Calculated properties

| formula | space group | method | formation energy [eV per atom] |
|---|---|---|---|
| Ag15Ge2P15N32 | P1 | r2SCANh | -0.1 |